Calculated properties

- a-InZnO (In:Zn = 1:1), In atom (bonded to 4 O and 1 H; to 5 O without the defect; 1.83 Å from the defect) at an O vacancy holding one H (charge +1; as H on metal; the missing O was bonded to 1 In and 3 Zn; nearest metals In at 1.8 Å, Zn at 2.1 Å, Zn at 2.3 Å, Zn at 3.1 Å and Zn at 3.3 Å): r²SCAN (remark: such values missed their lab check, which had only other elements; a learned potential made the glass; includes a lasting rearrangement of the glass) QCC C_Q for In-115 131 MHz, asymmetry parameter of the nuclear quadrupole interaction 0.76
- a-InZnO (In:Zn = 5:1), In atom (bonded to 6 O at 2.07 to 2.31 Å), pristine, quenched model 3: r²SCAN (remark: such values missed their lab check, which had only other elements; a learned potential made the glass) QCC C_Q for In-115 -238 MHz, asymmetry parameter of the nuclear quadrupole interaction 0.64
- a-In–Ga–Zn–O with cation ratio In:Ga:Zn = 5:1:3, In atom (bonded to 6 O; 3.25 Å from the defect) at an O vacancy (charge +2; the missing O was bonded to 2 In and 2 Zn; nearest metals In at 2.1 Å, Zn at 2.4 Å, In at 2.6 Å, Zn at 2.8 Å and Zn at 2.8 Å): LAK on r²SCAN geometries (remark: such values missed their lab check, which had only other elements; a learned potential made the glass; includes a lasting rearrangement of the glass) QCC C_Q for In-115 -170 MHz
- amorphous In-Ga oxide (In:Ga = 2:1), In atom (bonded to 6 O at 2.06 to 2.65 Å), defect-free, quenched sample 8: HSE06 on r²SCAN geometries (remark: such values missed their lab check, which had only other elements; a learned potential made the glass; the sign means little, as η is near 1) QCC C_Q for In-115 229 MHz
- a-In–Ga–Zn–O with cation ratio In:Ga:Zn = 2:3:1, In atom (bonded to 6 O at 2.10 to 2.59 Å), pristine, quenched model 3: HSE06 on r²SCAN geometries (remark: such values missed their lab check, which had only other elements; a learned potential made the glass) QCC C_Q for In-115 -207 MHz
- a-In–Ga–Zn–O with cation ratio In:Ga:Zn = 4:1:1, In atom (bonded to 5 O; 3.04 Å from the defect) at an O vacancy (charge +2; the missing O was bonded to 2 In and 1 Ga; nearest metals Ga at 2.2 Å, In at 2.3 Å, In at 2.4 Å, Zn at 3.0 Å and In at 3.0 Å): HSE06 on r²SCAN geometries (remark: such values missed their lab check, which had only other elements; a learned potential made the glass; includes a lasting rearrangement of the glass) QCC C_Q for In-115 254 MHz
- amorphous In-Zn oxide (In:Zn = 2:1), In atom (bonded to 6 O at 2.07 to 2.29 Å), defect-free, quenched sample 8: HSE06 on r²SCAN geometries (remark: such values missed their lab check, which had only other elements; a learned potential made the glass) QCC C_Q for In-115 152 MHz
- amorphous InGaZnO4 of low density (5.53 g/cm³), In atom (bonded to 6 O; 3.23 Å from the defect) at interstitial H (charge +1; as a hydroxyl; nearest metals In at 2.5 Å, In at 2.6 Å, Ga at 2.9 Å, In at 3.2 Å and In at 3.5 Å): LAK on r²SCAN geometries (remark: such values missed their lab check, which had only other elements; a learned potential made the glass) QCC C_Q for In-115 200 MHz
- amorphous In-Ga-Zn oxide (In:Ga:Zn = 3:2:1), In atom (bonded to 5 O; to 6 O without the defect; 2.73 Å from the defect) at an O vacancy holding one H (charge +1; as H on metal; the missing O was bonded to 2 In, 1 Ga and 1 Zn; nearest metals Ga at 1.9 Å, Zn at 2.1 Å, In at 2.3 Å, In at 2.7 Å and In at 3.2 Å): LAK on r²SCAN geometries (remark: such values missed their lab check, which had only other elements; a learned potential made the glass) QCC C_Q for In-115 188 MHz
- amorphous In-Ga-Zn oxide (In:Ga:Zn = 3:1:1), In atom (bonded to 5 O at 2.00 to 2.25 Å), defect-free, quenched sample 7: r²SCAN (remark: such values missed their lab check, which had only other elements; a learned potential made the glass) QCC C_Q for In-115 -236 MHz, asymmetry parameter of the nuclear quadrupole interaction 0.69
- amorphous In-Zn oxide (In:Zn = 1:2), In atom (bonded to 6 O at 2.13 to 2.23 Å), defect-free, quenched sample 7: r²SCAN (remark: such values missed their lab check, which had only other elements; a learned potential made the glass) QCC C_Q for In-115 80 MHz, asymmetry parameter of the nuclear quadrupole interaction 0.57
- a-In–Ga–Zn–O with cation ratio In:Ga:Zn = 10:1:1, In atom (bonded to 6 O at 2.07 to 2.48 Å) (the lower in coupling of 2 such), pristine, quenched model 6: HSE06 on r²SCAN geometries (remark: such values missed their lab check, which had only other elements; a learned potential made the glass) QCC C_Q for In-115 177 MHz
- a-InZnO (In:Zn = 1:3), In atom (bonded to 5 O; 3.65 Å from the defect) at interstitial H (charge -1; as H on metal; nearest metals In at 1.8 Å, Zn at 2.5 Å, Zn at 2.6 Å, Zn at 2.7 Å and Zn at 3.2 Å): r²SCAN (remark: such values missed their lab check, which had only other elements; a learned potential made the glass; usually not the lowest form at this charge) QCC C_Q for In-115 -133 MHz, asymmetry parameter of the nuclear quadrupole interaction 0.52
- In₂O₃ (amorphous), In atom (bonded to 5 O; to 6 O without the defect; 2.47 Å from the defect) at an O vacancy holding one H (charge +1; as H on metal; the missing O was bonded to 4 In; nearest metals In at 2.3 Å, In at 2.4 Å, In at 2.5 Å, In at 2.6 Å and In at 3.5 Å): r²SCAN (remark: such values missed their lab check, which had only other elements; a learned potential made the glass) QCC C_Q for In-115 266 MHz, asymmetry parameter of the nuclear quadrupole interaction 0.32
- amorphous In-Ga oxide (In:Ga = 1:1), In atom (bonded to 5 O at 2.12 to 2.26 Å), defect-free, quenched sample 5: HSE06 on r²SCAN geometries (remark: such values missed their lab check, which had only other elements; a learned potential made the glass; the sign means little, as η is near 1) QCC C_Q for In-115 -262 MHz
- a-In–Ga–Zn–O with cation ratio In:Ga:Zn = 2:1:3, In atom (with a share of the trapped electrons; neighbours O at 2.07, 2.24, 2.24 and 2.61 Å; nearest metal Zn at 2.80 Å; 2.66 Å from the defect) at interstitial H (charge -1; as a hydroxyl; nearest metals Zn at 2.5 Å, In at 2.7 Å, Zn at 2.7 Å, Zn at 2.8 Å and In at 3.1 Å): LAK on r²SCAN geometries (remark: such values missed their lab check, which had only other elements; a learned potential made the glass; metals trap two of the electrons, and in HSE06 such forms are almost never as stable as charge +1; includes a lasting rearrangement of the glass) QCC C_Q for In-115 -397 MHz, asymmetry parameter of the nuclear quadrupole interaction 0.12
- a-InGaO (In:Ga = 1:2), In atom (bonded to 5 O at 2.10 to 2.17 Å), pristine, quenched model 5: HSE06 on r²SCAN geometries (remark: such values missed their lab check, which had only other elements; a learned potential made the glass) QCC C_Q for In-115 193 MHz
- amorphous In-Ga oxide (In:Ga = 1:5), In atom (neighbours O at 2.14, 2.16, 2.18, 2.18, 2.21 and 2.37 Å; nearest metal Ga at 2.97 Å; 3.99 Å from the defect) at an O vacancy (charge +2; the missing O was bonded to 3 Ga; nearest metals Ga at 1.4 Å, Ga at 2.2 Å, Ga at 2.4 Å, Ga at 3.4 Å and Ga at 3.5 Å): LAK on r²SCAN geometries (remark: such values missed their lab check, which had only other elements; a learned potential made the glass; the structure isn't a minimum in HSE06; includes a lasting rearrangement of the glass) QCC C_Q for In-115 -164 MHz, asymmetry parameter of the nuclear quadrupole interaction 0.85
- a-In–Ga–Zn–O with cation ratio In:Ga:Zn = 1:4:1, In atom (bonded to 5 O; 3.93 Å from the defect) at an O vacancy (charge +2; the missing O was bonded to 3 Ga; nearest metals Ga at 2.4 Å, Ga at 2.7 Å, Ga at 2.9 Å, Ga at 3.3 Å and Ga at 3.5 Å): r²SCAN (remark: such values missed their lab check, which had only other elements; a learned potential made the glass) QCC C_Q for In-115 114 MHz, asymmetry parameter of the nuclear quadrupole interaction 0.80
- a-InGaO (In:Ga = 3:1), In atom (bonded to 5 O at 2.10 to 2.23 Å), pristine, quenched model 7: r²SCAN (remark: such values missed their lab check, which had only other elements; a learned potential made the glass) QCC C_Q for In-115 185 MHz, asymmetry parameter of the nuclear quadrupole interaction 0.70
- amorphous In-Ga-Zn oxide (In:Ga:Zn = 1:1:2), In atom (bonded to 5 O; 3.92 Å from the defect) at interstitial H (charge -1; as a hydroxyl; nearest metals Zn at 2.5 Å, Zn at 2.6 Å, Ga at 2.7 Å, In at 2.9 Å and Zn at 3.0 Å): HSE06 on r²SCAN geometries (remark: such values missed their lab check, which had only other elements; a learned potential made the glass; metals trap two of the electrons, and in HSE06 such forms are almost never as stable as charge +1; includes a lasting rearrangement of the glass; the sign means little, as η is near 1) QCC C_Q for In-115 -310 MHz